{"compound": "FrKNaSb", "space_group": "P-3m1", "method": "DFT (PBEsol)", "lowest optical phonon frequency at Γ (imaginary shown as negative) [cm^-1]": 30.65}
{"compound": "CO2", "space_group": "P42/mnm", "system": "under 1 GPa pressure", "method": "DFT-LDA", "lowest optical phonon frequency at Γ (imaginary shown as negative) [cm^-1]": 144.1}
{"compound": "Ti5Zn3", "space_group": "Cmmm", "method": "DFT (PBEsol)", "lowest optical phonon frequency at Γ (imaginary shown as negative) [cm^-1]": 84.23}
{"compound": "In3AlAs2Sb2", "space_group": "Pmm2", "method": "DFT (PBEsol)", "lowest optical phonon frequency at Γ (imaginary shown as negative) [cm^-1]": 32.08}